{"compound": "layered hexagonal (held flat) AlN with Mg on 25% of the cation sites and Ge on 25% of the cation sites", "system": "stress-free, one quasi-random Al24Mg12Ge12N48 cell", "method": "r2SCAN", "remark": "not checked against measurements", "energy relative to the wurtzite phase [meV per formula unit]": 276.1}
{"compound": "zb-ZnS:Mg with Mg on 50% of cation sites", "system": "zero pressure, one Zn24Mg24S48 SQS", "method": "HSE06 on r2SCAN+rVV10 geometries", "remark": "not checked against measurements", "energy relative to the wurtzite phase [meV per formula unit]": 6.9}
{"compound": "layered hexagonal (held flat) Al0.67Sc0.33N with Hf on 4.17% of the cation sites and C on 4.17% of the anion sites", "system": "stress-free, one quasi-random Al30Sc16Hf2C2N46 cell", "method": "PBEsol", "remark": "not checked against measurements", "energy relative to the wurtzite phase [meV per formula unit]": 41.4}
{"compound": "rock salt ZnO with Li on 25% of the cation sites and In on 25% of the cation sites", "system": "stress-free, one quasi-random Zn24Li12In12O48 cell", "method": "LDA", "remark": "the same calculation in r2SCAN+rVV10 missed its lab check", "energy relative to the wurtzite phase [meV per formula unit]": -29.8}
{"compound": "Be/Si co-doped zinc-blende AlN (16.7% Be and 16.7% Si, as fractions of cation sites)", "system": "zero pressure, one Al32Be8Si8N48 SQS", "method": "r2SCAN", "remark": "not checked against measurements", "energy relative to the wurtzite phase [meV per formula unit]": 10.6}
{"compound": "In-Lu co-doped h-BN-like AlN (4.17% In, 4.17% Lu of cation sites), constrained to be planar", "system": "zero pressure, one Al44In2Lu2N48 SQS", "method": "PBEsol", "remark": "not checked against measurements", "energy relative to the wurtzite phase [meV per formula unit]": 197.5}
{"compound": "cubic rocksalt (B1) AlN with magnesium and hafnium substituting 25% and 25% of the cations, respectively", "system": "zero pressure, one Al24Mg12Hf12N48 SQS", "method": "PBEsol", "remark": "the same calculation in r2SCAN+rVV10 missed its lab check", "energy relative to the wurtzite phase [meV per formula unit]": -152.6}
{"compound": "cubic rocksalt (B1) ZnO with lithium and aluminum substituting 4.17% and 4.17% of the cations, respectively", "system": "zero pressure, one Zn44Li2Al2O48 SQS", "method": "r2SCAN", "remark": "the same calculation in r2SCAN+rVV10 missed its lab check", "energy relative to the wurtzite phase [meV per formula unit]": 182.8}
{"compound": "Zn/Si co-doped zinc-blende Al0.67Sc0.33N (8.33% Zn and 8.33% Si, as fractions of cation sites)", "system": "zero pressure, one Al24Sc16Si4Zn4N48 SQS", "method": "PBEsol", "remark": "not checked against measurements", "energy relative to the wurtzite phase [meV per formula unit]": 69.3}
{"compound": "zinc blende Zn0.67Mg0.33O with Sn on 4.17% of the cation sites and compensating vacancies on 4.17% of the cation sites", "system": "stress-free, one quasi-random Zn28Mg16Sn2O48 cell", "method": "HSE06 on r2SCAN+rVV10 geometries", "remark": "not checked against measurements", "energy relative to the wurtzite phase [meV per formula unit]": 61.9}